DFT results

Crystal, Symmetry, Case, Functional, Remark, Result
tetragonal (P42/nmc) Hf0.5Zr0.5O2 with Ce on 6.25% of the cation sites, -, "clamped to the polar phase's (111) plane at -2% biaxial strain, in its own lowest orientation, one quasi-random Hf15Zr15Ce2O64 cell", r2SCAN+rVV10, "the tetragonal cell is distorted, and is tetragonal only on average", average effective coordination number of Ce 7.1; mean bond length around Ce 2.290 Å; average effective coordination number of Hf 6.3; mean bond length around Hf 2.123 Å; average effective coordination number of Zr 6.2; mean bond length around Zr 2.134 Å
gas-phase DEA reaction PtCl(CO) + e⁻ → Pt(CO)⁻ + Cl, -, -, B2GP-PLYP-D3(BJ)//ωB97X-D3(BJ), not checked against measurements, minimum energy thermochemically required for the reaction at 0 K 1.78 eV
bare Cu(111) surface, -, "ordered monolayer of the phosphonic acid C10H6F17O3P (R-PO(OH)2 → RPO3H* + ½ H2, R = 1H,1H,2H,2H-perfluorodecyl)", optB88-vdW on rev-vdW-DF2 geometries, this kind of calculation missed its lab check, "optimal packing density among 2.6, 3.04 and 3.64 (lowest energy per molecule) 3.64 molecules/nm²"
bare W(110), -, "trichloro(cyclopentadienyl)hafnium adsorbed on a full inhibitor layer of aniline (bound by aniline → C6H6N* + ½ H2; 2.0 per nm²), 1.48 nm² cell", rev-vdW-DF2//r2SCAN+rVV10, "not checked against measurements; the adsorbed precursor has a lower state, perhaps behind a barrier", molecular ΔE_ads (negative for binding) -0.84 eV
AlAs, F-43m, "3-layer microtwin on (111), two-interface total", PBEsol on r2SCAN geometries, not checked against measurements, fault energy per unit area 14.4 mJ/m²
gaseous Ru(EtCp)(dmpd), -, "name: (2,4-dimethylpentadienyl)(ethylcyclopentadienyl)ruthenium (DER)", ωB97M-V//ωB97X-D3(BJ), the ion is at best metastable, proportion of Ru 4d character in the extra electron's orbital at the rearranged anion geometry 49 %; proportion of C 2p character in the extra electron's orbital at the rearranged anion geometry 38 %; proportion of Ru 5s character in the extra electron's orbital at the rearranged anion geometry 5 %; spatial extent (rms radius) of the excess-electron orbital in the anion at its rearranged geometry 2.0 Å
clean Ru(0001) surface, -, "HfCl4 adsorbed on a full inhibitor layer of diethyl sulfide (bound by Et2S → C2H5S* + C2H5*; 2.5 per nm²), 1.57 nm² of surface per supercell", rev-vdW-DF2//r2SCAN+rVV10, "not checked against measurements; the inhibitors move aside, over an unknown barrier", molecular ΔE_ads (negative for binding) -1.40 eV
(CH3)2NNH2/Ni(111) adsorption system, -, -, r2SCAN+rVV10//rev-vdW-DF2, the same calculation in rev-vdW-DF2 missed its lab check, "adsorbate binding energy (negative = attractive) -1.64 eV; formation energy referenced to gas-phase CH4, NH3 and H2 2.11 eV"
Pca2₁ HfO2 with Sc on 6.25% and W on 3.12% of the cation sites, -, "σ = 0, single SQS configuration, Hf29Sc2WO64", DFT-LDA, not checked against measurements, a-axis lattice parameter 5.177 Å; b 4.968 Å; c-axis lattice constant 4.992 Å
a-InGaO (In:Ga = 1:1), -, "O atom (bonded to 3 In and 1 Ga; 3.12 Å from the defect) at interstitial H (charge +1; as a hydroxyl; nearest metals In at 2.6 Å, In at 2.7 Å, In at 2.7 Å, In at 3.0 Å and Ga at 3.0 Å)", r2SCAN meta-GGA, such values missed their lab check; a learned potential made the glass; includes a lasting rearrangement of the glass, C_Q(¹⁷O) -1.94 MHz; η (EFG) 0.62
SiCl4* → SiCl3* + Cl* on the Si-terminated (10-11) surface of hexagonal MoSi2, -, -, RPBE//rev-vdW-DF2, not checked against measurements, energy of reaction with all species adsorbed separately -0.29 eV
α-cristobalite SiO2(101) surface with 4.9 single silanol groups per nm², -, "band of the antisymmetric Si-O stretch of O bonded to two Si (one mode per cell) at the reacting site after the step O-H* + SiH2I2 → O-SiH2I* + HI, computational cell 1.6 nm² in area", r2SCAN+rVV10, the product may have lower forms, average length of the bonds undergoing the stretching vibration 1.611 Å; longitudinal Cartesian force constant between the bonded atoms 27.9 eV/Å²